- LiAcCl4 in I41/a: r2SCAN+rVV10 ab-plane hole mass 5.7 m_0, hole eff. mass (c direction) 7.9 m_0
- MgV2O5 in Cmcm: r2SCAN+U electron effective mass me* along the a direction 2.9 m_0, electron m* (∥ b) 11 m_0, electron effective mass me* along the c direction 11 m_0
- CaPdCuAl in R3m: r²SCAN Bader volume averaged over Ca sites 15.1 Å3, Bader volume averaged over Pd sites 30.4 Å3, Bader volume averaged over Cu sites 22.0 Å3, Bader volume averaged over Al sites 12.4 Å3
- Sc6Mg2N in Fm-3m: r²SCAN ⟨q_Bader⟩(Sc) 0.85 e, ⟨q_Bader⟩(N) -2.25 e